Computed values

With rev-vdW-DF2//r2SCAN+rVV10, we obtain for the reaction Ru(acac)2(CO)2 → Ru(acac)2(CO)* + CO* (with further changes of bonds; Ru(acac)2(CO)2 = bis(acetylacetonato)dicarbonylruthenium) on clean C54-TiSi2(001) (1.57 nm² surface unit cell) (remark: r2SCAN+rVV10 missed its lab check on barriers; a lower path may exist; a lower, reacted state exists; includes a rearrangement of the surface; the adsorbed molecule has a nearly broken bond; the slab has a lower form) a surface reaction barrier starting from the adsorbed state of 2.34 eV.
With r2SCAN+rVV10, we obtain for the reaction O-H* + Ru(acac)3 → O-Ru(acac)2* + Hacac (Ru(acac)3 = tris(acetylacetonato)ruthenium) at a full inhibitor layer of (dimethylamino)trimethylsilane (bound by SiMe3(NMe2) + H* → SiC3H9* + C2H7N; 2.8 per nm²) on amorphous SiO2 with 4.1 OH/nm² (1.45 nm² surface unit cell) (remark: not checked against measurements; crowded by its periodic images; from a constrained structure, not a true saddle; one patch of a glass that a learned potential made; the slab has a lower form) a surface reaction barrier starting from the adsorbed state of 3.71 eV.
With r2SCAN+rVV10, we obtain for the reaction Cl* + H* → HCl(g) (recombinative desorption) at neighbouring atoms of two dimers in one row (Si-Cl and Si-H) on otherwise clean Si(001)-2×1 with one Ga atom substituted at the nearest equivalent top-layer site that is not bonded to the site (surface cell area 2.36 nm²) (remark: this method missed its lab check on barriers; the saddle may be that of another motion) an activation barrier of 2.53 eV, an Ea,rev (from adsorbed products) of 0.11 eV and a maximum uphill energy along the full pathway through desorption, from any state to any later one of 2.80 eV.
With HSE06-D3(BJ)//r2SCAN+rVV10, we obtain for the ligand transfer F* + AlCl(CH3)2 → CH3* + AlFCl(CH3), which hands CH3 to a top Sn atom (originally bonded to 5 O and 1 F) on fluorinated rutile SnO2 (110) facet with 9.3 × 10¹⁴ F atoms/cm² (surface unit cell of 1.29 nm²) (remark: r2SCAN+rVV10 missed its lab check on barriers; a barrierless path may exist; a higher saddle may lie on the way; a lower path may exist; its electronic state is in doubt; much of the barrier may be the way back from a partly reacted state; other bonds change too; sensitive to the slab's thickness; the path was followed in a higher electronic state) an activation energy from the initial state of 1.93 eV.
With RPBE//r2SCAN+rVV10, we obtain for the etch step (*Ge)2SiCl2 + Cl(g) → (*Ge)SiCl3 + *Ge• (Cl• breaking the Si-Ge back bond, from the Si side; once the site has reacted with 1 Cl2; Ge in place of two of the site's Si neighbours) on (2×1)-reconstructed Si(100) carrying one Cl on every dimer atom (surface unit cell of 1.18 nm²) (remark: r2SCAN+rVV10 missed its lab check on barriers; includes the strain of a crowded layer; semilocal DFT tends to lower or remove radicals' barriers; the path was followed in a higher electronic state; the saddle may be that of another motion) an E(TS) − E(adsorbed state) of 0.20 eV and a reverse barrier of 2.10 eV.
Calculations on the reaction RuO4 → RuO3* + O* on clean Cu(111) (0.88 nm² surface unit cell) with RPBE//r2SCAN+rVV10 (remark: r2SCAN+rVV10 missed its lab check on barriers; a higher saddle may lie on the way) yield a surface reaction barrier starting from the adsorbed state of 0.74 eV and a saddle-point energy relative to the isolated reactants of -0.23 eV.
Calculations on the reaction toluidine → C7H8N* + H* (by N-H scission, opening one of the surface's Si-N bonds; toluidine = p-toluidine) on amorphous Si3N4 with 4.3×10¹⁴ cm⁻² NH2 and 4.3×10¹⁴ cm⁻² NH (1.16 nm² surface unit cell) with ωB97M-V//r2SCAN+rVV10 (remark: r2SCAN+rVV10 missed its lab check on barriers; its edge-sharing tetrahedra may be unusually reactive; one patch of a glass that a learned potential made; the slab has a lower form) yield a surface reaction barrier starting from the adsorbed state of 1.61 eV and a saddle-point energy relative to the isolated reactants of 0.66 eV.
With rev-vdW-DF2//r2SCAN+rVV10, we obtain for the etch step (*Si)2GeCl2 → the surface without it + GeCl2(g) (GeCl2 leaving; once the site has reacted with 1 Cl2) on Si0.5Ge0.5(100)-(2×1), with one Cl on each dimer atom (one Ge at the site coordinated before the step to Cl at 2.14 and 2.24 Å and Si at 2.37 and 2.46 Å, 1.22 nm² simulation cell) (remark: r2SCAN+rVV10 missed its lab check on barriers; a lower path may exist; includes the strain of a crowded layer; one random arrangement of the alloy) an activation barrier of 1.21 eV and a reverse activation barrier relative to the adsorbed products of 0.87 eV.
Calculations on the ligand transfer F* + AlCl(CH3)2 → CH3* + AlFCl(CH3), which hands CH3 to a top Ga atom (originally bonded to 5 F) on GaF3(01-12) at its fivefold site (2.01 nm² cell) with rev-vdW-DF2//r2SCAN+rVV10 (remark: r2SCAN+rVV10 missed its lab check on barriers) yield an E(TS) − E(adsorbed state) of 0.47 eV, a ΔETS (relative to the separated reactants) of -1.54 eV, a reverse activation barrier relative to the adsorbed products of 0.97 eV and an effective activation energy Ea,eff (largest uphill climb from any state to a later one, desorption included) of 1.95 eV.
Calculations on the reaction F* + H2 → H* + HF on TiN(111) with F adsorbed at full coverage in the would-be N positions of the next layer (0.93 nm² surface unit cell) with r2SCAN+rVV10 (remark: this method missed its lab check on barriers) yield a surface reaction barrier starting from the adsorbed state of 1.80 eV and a saddle-point energy relative to the isolated reactants of 1.75 eV.
Calculations on the reaction O-H* + MoOF4 → O-MoOF3* + HF on amorphous HfO2 with 6.7 OH/nm² (1.19 nm² surface unit cell) with ωB97M-V//r2SCAN+rVV10 (remark: r2SCAN+rVV10 missed its lab check on barriers; includes a rearrangement of the surface; one patch of a glass that a learned potential made; the adsorbed molecule has a nearly broken bond; the products lie above the transition state; the saddle covers only part of the step) yield a surface reaction barrier starting from the adsorbed state of 1.02 eV.
With rev-vdW-DF2//r2SCAN+rVV10, we obtain for the reaction H* + H* → H2(g) (recombinative desorption) at the two atoms of one dimer (Ge-H and Ge-H) on otherwise adsorbate-free Ge(001)-2×1 at −1.5% in-plane strain (surface cell area 2.48 nm²) (remark: r2SCAN+rVV10 missed its lab check on barriers; a higher saddle may lie on the way; other bonds change too; the surface rearranged as it relaxed) an activation barrier of 1.70 eV and an Ea,rev (from adsorbed products) of 0.96 eV.
Calculations on the reaction iPrOH → C3H7O* + H* (by C-H scission; iPrOH = isopropanol) on clean Mo(110) (1.12 nm² surface unit cell) with rev-vdW-DF2//r2SCAN+rVV10 (remark: r2SCAN+rVV10 missed its lab check on barriers) yield a surface reaction barrier starting from the adsorbed state of 0.69 eV and a saddle-point energy relative to the isolated reactants of -0.34 eV.
Calculations on the reaction Ru(dmbd)(CO)3 → C9H9O3Ru* + H* (by C-H scission, on the surface's metal atoms; Ru(dmbd)(CO)3 = tricarbonyl(2,3-dimethylbutadiene)ruthenium) on Ru(0001) surface covered by a quarter monolayer of oxygen on hcp sites in a (2×2) pattern (1.01 nm² surface unit cell) with RPBE//r2SCAN+rVV10 (remark: r2SCAN+rVV10 missed its lab check on barriers) yield a surface reaction barrier starting from the adsorbed state of 1.97 eV and a saddle-point energy relative to the isolated reactants of 1.70 eV.
With HSE06-D3(BJ)//r2SCAN+rVV10, we obtain for the reaction O-H* + HfCpCl3 → O-Hf(C5H5)Cl2* + HCl (HfCpCl3 = trichloro(cyclopentadienyl)hafnium) on amorphous Ta2O5 with 4.7 OH per nm² (1.27 nm² cell) (remark: r2SCAN+rVV10 missed its lab check on barriers; includes a surface proton's move; one patch of a glass that a learned potential made; other bonds change too; the slab has a lower form) a surface reaction barrier starting from the adsorbed state of 0.96 eV.
Calculations on the reaction In(CH3)3(g) → In(CH3)2* + CH3* (dissociative adsorption; In(CH3)2 goes to the N atom and CH3 to the Ga atom) at two bonded surface atoms (bare Ga and bare N) on clean GaN (11-20) (surface cell area 1.14 nm²) with rev-vdW-DF2//r2SCAN+rVV10 (remark: r2SCAN+rVV10 missed its lab check on barriers; a lower path may exist) yield a barrier height referenced to the adsorbed state of 0.40 eV, an energy of the transition state above the separated reactants of -1.21 eV and a reverse barrier of 0.66 eV.
With r2SCAN on r2SCAN+rVV10 geometries, we obtain for the reaction Al-O + NH3 → Al-NH2 + H-O of one molecule with one Al-O bond in amorphous-phase Al2O3 (single reaction site picked for a low TS: breaking bond 1.88 Å, first shell of attacked Al 5 O, first shell of leaving O 3 Al, angles to the bond at leaving atom 94° and 131°) (remark: barely checked against measurements; a learned potential made the glass; other bonds change too; probably about 0.2 eV too low, to judge by coupled cluster on molecules; the search is unsure in glasses with a metal; includes the molecule's move from another atom, where it may react more easily; the attacked bond doesn't fully break) a reaction barrier measured from the molecule's most stable state beside the bond of 1.21 eV.
Calculations on the reaction O-H* + MoCl5 → O-MoCl4* + HCl at a full inhibitor layer of aniline (bound by aniline + OH* → C6H6N* + H2O; 4.2 per nm²) on Cu2O(100) slab with 5.6 bridge-bonded OH per nm² (native Cu oxide model) (1.43 nm² surface unit cell) with rev-vdW-DF2//r2SCAN+rVV10 (remark: not checked against measurements; the adsorbed precursor is ionized, so this holds only at about one per cell) yield a surface reaction barrier starting from the adsorbed state of 2.36 eV.
Calculations on the etch step *ZrF2 + HF(g) → *ZrF2-F + H (on 1 O) (HF splitting its H-F bond) on fluorinated monoclinic ZrO2(001), with 7.5 bridging F per nm² (surface unit cell of 1.07 nm²) with r2SCAN+rVV10 (remark: not checked against measurements; no saddle was found) yield an activation energy from the initial state of 0.00 eV.
With rev-vdW-DF2//r2SCAN+rVV10, we obtain for the reaction O-H* + MoF6 → O-MoF5* + HF (with that O pulled off the surface in the product's settled form) on amorphous TiO2 with 4.1 OH per nm² (1.46 nm² cell) (remark: r2SCAN+rVV10 missed its lab check on barriers; a higher saddle may lie on the way; an unconfirmed saddle; one patch of a glass that a learned potential made) a surface reaction barrier starting from the adsorbed state of 0.60 eV and a saddle-point energy relative to the isolated reactants of -0.02 eV.
With RPBE//r2SCAN+rVV10, we obtain for the etch step *Pt + *O → PtO(g) (the Pt is an adatom, and takes O from the terrace) on Pt(111) with a terrace O coverage of 0.9 nm⁻² (surface unit cell of 1.07 nm²) (remark: not checked against measurements; its electronic state is in doubt) an activation barrier of 0.49 eV.
With r2SCAN+rVV10, we obtain for the ligand transfer F* + HI → I* + HF, which hands I to a top Ga atom (originally bonded to 3 F and 2 O) on fluorinated β-Ga2O3 (010) surface with an F coverage of 11.6 nm⁻² (surface unit cell of 1.37 nm²) (remark: this method missed its lab check on barriers; a higher saddle may lie on the way; the saddle covers only a later part of the step; the saddle may be that of another motion; the surface is metastable, as it has a lower form) an activation energy from the initial state of 0.12 eV and a ΔETS (relative to the separated reactants) of -0.83 eV.
Calculations on the reaction NH2* + H* → NH3(g) (recombinative desorption) at two neighbouring top atoms (Ga-NH2 and Ga-H) on H/GaN(0001) (adsorbed H outside the reacting site, 1 Si atom in the nearest like top-layer site not bonded to it) (H coverage of 3/4 monolayer, surface supercell of 1.05 nm²) with HSE06-D3(BJ)//r2SCAN+rVV10 (remark: r2SCAN+rVV10 missed its lab check on barriers; a higher saddle may lie on the way; the surface rearranged as it relaxed) yield an activation barrier of 1.89 eV, an Ea,rev (from adsorbed products) of 0.53 eV and a maximum uphill energy along the full pathway through desorption, from any state to any later one of 2.90 eV.
With r2SCAN+rVV10, we obtain for the ligand transfer O* + SOCl2 → O-SOCl* + Cl*, which hands Cl to a top Zn atom (originally bonded to 3 O) on clean w-ZnO(10-10) (surface unit cell of 1.34 nm²) (remark: not checked against measurements; no saddle was found) an activation energy from the initial state of 0.00 eV.
With r2SCAN+rVV10, we obtain for the reaction Ga(CH3)3(g) + H* → Ga(CH3)2* + CH4(g) (exchange with a surface group; the molecule's C atom bonds to the surface group's H atom, and the rest of the molecule stays on the surface) at a surface P atom on H-covered 2×2 In0.5Ga0.5P(001) surface (every dimer bearing a single H, lateral cell area of 1.28 nm²) (remark: not checked against measurements; one random arrangement of the alloy) a barrier height referenced to the adsorbed state of 0.98 eV, an energy of the transition state above the separated reactants of -0.01 eV, an Ea,rev (from adsorbed products) of 1.28 eV and a maximum uphill energy along the full pathway through desorption, from any state to any later one of 0.98 eV.
Calculations on the reaction SiHCl(g) → SiHCl* (addition to dangling bonds; the Si atom bridges the two sites) at an atom of a step's edge and the lower terrace's nearest (bare Si and bare C) on H-covered 4H-SiC(000-1) with bilayer steps, apart from the reacting sites (surface cell area 2.62 nm²) with r2SCAN+rVV10 (remark: this method missed its lab check on barriers; no saddle was found) yield an activation energy from the start of the reaction path of 0.00 eV.
Calculations on the reaction N-H* + Hf(NEtMe)4 → N-Hf(NEtMe)3* + HNEtMe (Hf(NEtMe)4 = tetrakis(ethylmethylamido)hafnium) on AlN(0001) with 75% of the surface Al atoms bearing NH2 and 25% bearing NH3 (1.00 nm² surface unit cell) with HSE06-D3(BJ)//r2SCAN+rVV10 (remark: r2SCAN+rVV10 missed its lab check on barriers; crowded by its periodic images; the polar slab has an unscreened field) yield a surface reaction barrier starting from the adsorbed state of 1.04 eV and a saddle-point energy relative to the isolated reactants of 0.00 eV.
With HSE06-D3(BJ)//r2SCAN+rVV10, we obtain for the reaction O-H* + SiH4 → O-SiH3* + H2 on a-Si2N2O with mixed termination (1.7 NH2 + 3.4 OH + 3.4 NH per nm²) (1.18 nm² surface unit cell) (remark: r2SCAN+rVV10 missed its lab check on barriers; its edge-sharing tetrahedra may be unusually reactive; one patch of a glass that a learned potential made; the slab has a lower form) a surface reaction barrier starting from the adsorbed state of 1.38 eV and a saddle-point energy relative to the isolated reactants of 1.03 eV.
Calculations on the ligand transfer F* + Si(CH3)4 → CH3* + SiF(CH3)3, which hands CH3 to the added Al atom (originally bonded to 5 F) on defective α-AlF3(01-12) surface with one AlF3 added as an ad-unit (surface unit cell of 1.92 nm²) with rev-vdW-DF2//r2SCAN+rVV10 (remark: r2SCAN+rVV10 missed its lab check on barriers; a higher saddle may lie on the way; the barrier may be largely the molecule's release from another site) yield an E(TS) − E(adsorbed state) of 1.32 eV, a ΔETS (relative to the separated reactants) of 0.60 eV and a reverse activation barrier relative to the adsorbed products of 1.56 eV.
Calculations on the reaction O-H* + MoO2Cl2 → O-MoOCl2(OH)* on model native oxide of Mo: a-MoO3, 4.1 OH nm⁻² (1.46 nm² surface unit cell) with r2SCAN+rVV10 (remark: this method missed its lab check on barriers; an approximate top, which may be no true saddle; one patch of a glass that a learned potential made) yield a surface reaction barrier starting from the adsorbed state of 0.59 eV and a saddle-point energy relative to the isolated reactants of -0.35 eV.
Calculations on the reaction O-H* + HfCl4 → O-HfCl3* + HCl on amorphous WO3 slab with a surface OH density of 4.1 per nm², modeling the native oxide on tungsten (1.46 nm² surface unit cell) with ωB97M-V//r2SCAN+rVV10 (remark: r2SCAN+rVV10 missed its lab check on barriers; one patch of a glass that a learned potential made) yield a surface reaction barrier starting from the adsorbed state of 0.53 eV and a saddle-point energy relative to the isolated reactants of -0.71 eV.